Simulation summary

[r²SCAN] TiPdGe contact to β-Ga2O3(100): interface energy = -0.94 J/m²
[r²SCAN+rVV10] rock salt-structured TaN(110) with a Mo(110) overlayer: spacing = 1.99 Å